How well do first-principles methods describe Zr5CuSb3 (P63/mcm)?

Lattice constant c
- calculated, PBE: 5.838 Å
- calculated, r2SCAN: 5.819 Å
- experiment: 5.786 Å (Hf5Sn3Cu type)

Lattice constant a
- calculated, r2SCAN: 8.614 Å
- calculated, PBE: 8.633 Å
- experiment: 8.526 Å (Hf5Sn3Cu type)